Simulation summary

Crystal, System, Theory, Remark, ⟨d(Sb–host)⟩ for the bonds of Sb in the top atomic layer [angstrom], Average bond length between Sb in the second atomic layer and its host neighbors [angstrom], Bond length averaged over all bonds from a third-atomic-layer Sb atom to the host lattice [angstrom], Mean length of the Sb atom's bonds to the host (in the fourth atomic layer) [Å], Average bond length between a Sb atom in the sixth atomic layer and its host neighbors [angstrom], "Mean length of the Sb atom's bonds to the host (in the top atomic layer, without that site's Cl) [Å]"
Cl-covered Si(110), "neutral Sb atom on Si's site, slab model with a 1.25 nm² lateral cell", r²SCAN+rVV10, includes the strain of a crowded layer, 2.61, 2.58, 2.58, 2.58, 2.57, 2.56